{"formula": "Al5InN6", "sg": "P31m, trigonal", "xc": "PW91", "remark": "doubtful: it includes the strain energy of another functional's geometry", "InN–AlN mixing energy (P63mc endmembers as reference) [meV per atom]": 23.60}
{"formula": "L11 PtPd(11-20) surface", "case": "8.4 Å slab", "xc": "r2SCAN meta-GGA", "remark": "doubtful: it includes the strain energy of another functional's geometry", "surface energy γ [J/m²]": 2.02}
{"formula": "HfSnS4", "sg": "C2/m, monoclinic", "case": "2D slab, layer count 2", "xc": "rSCAN", "electron affinity [eV]": 6.30}
{"formula": "TaW2Mo2C5", "sg": "P3m1, trigonal", "case": "vanadium on the tungsten site (site 1 of 2), 1 in every 8 substituted", "xc": "DFT (PBEsol)", "electronic density of states near the Fermi level (within about 0.4 eV) [states/eV per atom]": 0.337}
{"formula": "Li2ZrWO6", "sg": "R3, rhombohedral", "case": "nitrogen on the oxygen site (site 1 of 2), N doping level: 16.7%", "xc": "DFT (PBE)", "a [Å]": 5.251, "lattice constant c [Å]": 14.12, "mean distance between the dopant and its 4 nearest neighbours [Å]": 2.229, "lattice volume change on a per-atom basis [%]": 1.999}
{"formula": "HfVSe4(001) surface", "sg": "P2_1/c, monoclinic", "case": "6.0 Å slab", "xc": "DFT (PBEsol)", "surface energy γ [J/m²]": 0.61}
{"formula": "ferroelectric LiNbO3", "sg": "R3c, rhombohedral", "xc": "r2SCAN meta-GGA", "a [Å]": 5.137, "lattice constant c [Å]": 13.88, "density ρ [g cm⁻³]": 4.642, "⟨dNN⟩ [Å]": 1.913, "min. internuclear distance [Å]": 1.879, "experiment": "a = 5.147, c = 13.856 Å (298 K, stoichiometric composition, X-ray diffraction), density 4700 kg/m³ (single crystal, trigonal 3m)"}
{"formula": "TiMoS2Se2", "sg": "P3m1, trigonal", "case": "neutral sulfur-on-selenium antisite (next to 3 Ti), 24-atom simulation cell, with respect to the elemental phases", "xc": "r2SCAN meta-GGA", "remark": "doubtful: it includes the strain energy of another functional's geometry", "E_f [eV]": -0.38}
{"formula": "ordered Hf0.5Zr0.5N(100) surface", "sg": "Pmmn, orthorhombic", "case": "7.9 Å slab", "xc": "DFT (PBE)", "work function [eV]": 3.77}
{"formula": "MgCd2S2Se(11-20) surface", "sg": "P3m1, trigonal", "case": "6.3 Å slab", "xc": "PBEsol+D3", "E_vac − E_VBM [eV]": 5.89}
{"formula": "PtCu2(100) surface", "sg": "I4/mmm, tetragonal", "case": "5.5 Å slab", "xc": "r2SCAN meta-GGA", "⟨dNN⟩ [Å]": 2.508, "z_max − z_min of the slab's atomic positions [Å]": 4.093, "min. internuclear distance [Å]": 2.452}
{"formula": "distorted 1T-NbTe2", "case": "indium on the niobium site (site 1 of 2), 1 in every 9 substituted", "xc": "r²SCAN+D3(BJ)", "a [Å]": 14.79, "length of lattice vector b [Å]": 3.754, "lattice constant c [Å]": 9.341, "mean distance between the dopant and its 6 nearest neighbours [Å]": 2.942, "lattice volume change on a per-atom basis [%]": 3.833}